- InCuTiZr in P4mm, tetragonal: DFT (PBEsol) energy of formation -0.19 eV/atom
- Ti3VC2Si2 in Pm: DFT (PBEsol) energy of formation -0.76 eV/atom
- RuSrTeO6 in P312, trigonal: DFT (r2SCAN) energy of formation -1.71 eV/atom
- Zr2HfO6 in P-31m, trigonal: MACE-MPA-0+D3(BJ) (machine-learned potential) energy of formation -3.50 eV/atom
- NiSr2BaS4 in C2/c, monoclinic: GAM (remark: not the ground state; doubtful: it includes the strain energy of another functional's geometry) energy of formation -1.27 eV/atom
- Cd2RbCsP2 in P-3m1, trigonal: DFT (r2SCAN) energy of formation -0.45 eV/atom
- TiB3 in C2/m, monoclinic: PET-OMat-S (machine-learned potential) energy of formation -0.52 eV/atom
- HfAg2BaSe4 in I222, orthorhombic: rev-vdW-DF2 energy of formation -1.00 eV/atom
- CuScMg in I4mm, tetragonal: DFT (r2SCAN) energy of formation -0.13 eV/atom
- PdIrTi6 in I4/mmm, tetragonal: MS-B86bl energy of formation -0.43 eV/atom
- ZnGeO3 in R32, rhombohedral: DFT (PBEsol) energy of formation -1.59 eV/atom
- Hg2Cd2SeTe3 in R3m, rhombohedral: optB86b-vdW (remark: doubtful: it includes the strain energy of another functional's geometry) energy of formation -0.25 eV/atom
- Cu4ScY in C2/m, monoclinic: PET-OMat-S (machine-learned potential) energy of formation -0.21 eV/atom
- SnInNb4Hf4 in Cmmm, orthorhombic: DFT (r2SCAN) energy of formation -0.18 eV/atom
- Ba2PCl in R-3m, rhombohedral: PET-OMat-S (machine-learned potential) energy of formation -1.74 eV/atom
- PtSnHf2Se8 in P2/m, monoclinic: vdW-DF-cx (remark: doubtful: it includes the strain energy of another functional's geometry) energy of formation -0.77 eV/atom
- KAgF2 in R-3m: SevenNet-0 (machine-learned potential) (remark: doubtful: it relaxed to a cell whose proportions differ from the given one's by over 8%) energy of formation -1.87 eV/atom
- Hg2Mg2SSe3 in P3m1, trigonal: DFT (PBEsol) energy of formation -0.71 eV/atom
- AlGaNP in Cc, monoclinic: DFT-LDA energy of formation -0.74 eV/atom
- Ge5SnS4Se2 in P-3m1, trigonal: hybrid DFT (HSE06) energy of formation -0.16 eV/atom
- Al5P4As in I-4, tetragonal: DFT (PBEsol) energy of formation -0.55 eV/atom
- Cd2CaLi2Te4 in C2/m, monoclinic: hybrid DFT (HSE06) (remark: doubtful: it includes the strain energy of another functional's geometry) energy of formation -0.94 eV/atom
- Ga2Ag2SSe3 in C2, monoclinic: MS2 (remark: doubtful: it includes the strain energy of another functional's geometry) energy of formation -0.42 eV/atom
- RhRuSr2Ge2 in P-4m2, tetragonal: DFT (PBEsol) energy of formation -0.61 eV/atom